Computed values

| Formula | Symmetry | Functional | Result |
|---|---|---|---|
| C10H9F2N3O | P-1 | r2SCAN+rVV10 | nearest-neighbour bond length d(C–H) 1.08 angstrom; nearest-neighbour bond length d(C–O) 1.22 angstrom; nearest-neighbour bond length d(C–N) 1.29 angstrom; nearest-neighbour bond length d(C–F) 1.35 angstrom; nearest-neighbour C–C distance 1.39 angstrom |
| orthorhombic Sr6I7Br5 | #38 | r2SCAN+rVV10 | nearest-neighbour bond length d(Sr–Br) 2.97 angstrom; nearest-neighbour bond length d(Sr–I) 3.18 angstrom |
| orthorhombic PdCu5 | #65 | DFT (r2SCAN) | nearest-neighbour Cu–Cu distance 2.50 angstrom; nearest-neighbour bond length d(Pd–Cu) 2.59 angstrom |
| Cs3KMg2F9 | P-3m1 | DFT (r2SCAN) | nearest-neighbour bond length d(Mg–F) 1.98 angstrom; nearest-neighbour bond length d(K–F) 2.56 angstrom; nearest-neighbour bond length d(Cs–F) 3.02 angstrom |
| hexagonal PaPtBe | #194 | DFT (r2SCAN) | nearest-neighbour bond length d(Pt–Be) 2.45 angstrom; nearest-neighbour bond length d(Pa–Pt) 2.98 angstrom |
| monoclinic BaCa(BO3)F | #8 | DFT (r2SCAN) | nearest-neighbour bond length d(B–O) 1.38 angstrom; nearest-neighbour bond length d(Ca–F) 2.20 angstrom; nearest-neighbour bond length d(Ba–O) 2.68 angstrom; nearest-neighbour bond length d(Ba–F) 2.72 angstrom |
| CsPO2F2 | Pnma | DFT (r2SCAN) | nearest-neighbour bond length d(P–O) 1.48 angstrom; nearest-neighbour bond length d(P–F) 1.58 angstrom; nearest-neighbour bond length d(Cs–O) 3.08 angstrom |
| orthorhombic MgAgAu | #63 | DFT (r2SCAN) | nearest-neighbour Ag–Ag distance 2.84 angstrom; nearest-neighbour bond length d(Mg–Au) 2.84 angstrom |
| tetragonal Hf2VRh | #123 | DFT (r2SCAN) | nearest-neighbour bond length d(Hf–Rh) 2.83 angstrom; nearest-neighbour bond length d(Hf–V) 2.87 angstrom |
| orthorhombic Mo2SiP | #44 | DFT (r2SCAN) | nearest-neighbour bond length d(Mo–P) 2.45 angstrom; nearest-neighbour bond length d(Mo–Si) 2.48 angstrom |
| monoclinic NbPd2Pt2 | #12 | DFT (r2SCAN) | nearest-neighbour bond length d(Nb–Pt) 2.75 angstrom; nearest-neighbour Pd–Pd distance 2.76 angstrom |
| monoclinic Rb3HTe2O8 | #12 | DFT (r2SCAN) | nearest-neighbour bond length d(H–O) 1.22 angstrom; nearest-neighbour bond length d(Te–O) 1.81 angstrom; nearest-neighbour bond length d(Rb–O) 2.84 angstrom |
| Sr2BiSbO6 | P21/c | DFT (r2SCAN) | nearest-neighbour bond length d(Sb–O) 2.00 angstrom; nearest-neighbour bond length d(Bi–O) 2.33 angstrom; nearest-neighbour bond length d(Sr–O) 2.50 angstrom |
| trigonal RbKZn2P2 | #164 | r2SCAN+rVV10 | nearest-neighbour bond length d(Zn–P) 2.34 angstrom; nearest-neighbour bond length d(K–Zn) 3.43 angstrom; nearest-neighbour bond length d(Rb–P) 3.56 angstrom |
| tetragonal Y2NiPt4Al3 | #115 | DFT (r2SCAN) | nearest-neighbour bond length d(Pt–Al) 2.44 angstrom; nearest-neighbour bond length d(Ni–Pt) 2.54 angstrom; nearest-neighbour bond length d(Y–Pt) 3.06 angstrom |
| monoclinic CdNpBr6 | #12 | r2SCAN+rVV10 | nearest-neighbour bond length d(Np–Br) 2.73 angstrom; nearest-neighbour bond length d(Cd–Br) 2.75 angstrom |
| orthorhombic La2Pt3 | #71 | DFT (r2SCAN) | nearest-neighbour Pt–Pt distance 2.73 angstrom; nearest-neighbour bond length d(La–Pt) 3.01 angstrom |
| orthorhombic ThTcAl | #62 | DFT (r2SCAN) | nearest-neighbour bond length d(Tc–Al) 2.63 angstrom; nearest-neighbour bond length d(Th–Tc) 2.71 angstrom |
| PdAg4Au | C2/m | DFT (r2SCAN) | nearest-neighbour Ag–Ag distance 2.83 angstrom; nearest-neighbour bond length d(Pd–Au) 2.86 angstrom |
| triclinic UBr4Cl | #2 | r2SCAN+rVV10 | nearest-neighbour bond length d(U–Cl) 2.47 angstrom; nearest-neighbour bond length d(U–Br) 2.62 angstrom |
| tetragonal AgMnF4 | #109 | r2SCAN+U | nearest-neighbour bond length d(Mn–F) 1.84 angstrom; nearest-neighbour bond length d(Ag–F) 2.27 angstrom |
| tetragonal K3AuBr2 | #139 | r2SCAN+rVV10 | nearest-neighbour bond length d(K–Br) 3.27 angstrom; nearest-neighbour bond length d(K–Au) 3.28 angstrom |
| rhombohedral SrMg2Zn9 | #166 | DFT (r2SCAN) | nearest-neighbour Zn–Zn distance 2.56 angstrom; nearest-neighbour bond length d(Mg–Zn) 3.02 angstrom; nearest-neighbour bond length d(Sr–Zn) 3.06 angstrom |
| NiZnGe | F-43m | DFT (r2SCAN) | nearest-neighbour bond length d(Ni–Ge) 2.42 angstrom; nearest-neighbour bond length d(Ni–Zn) 2.42 angstrom |